Mo3Te2Se4 (Cm) | r²SCAN+D3(BJ) (remark: doubtful) | effective mass of electrons 0.59 mₑ
zircon-type yttrium chromate(V), (110) surface, slab thickness = 10.0 Å | BLYP (remark: doubtful: it includes the strain energy of another functional's geometry) | surface energy σ 0.60 J m-2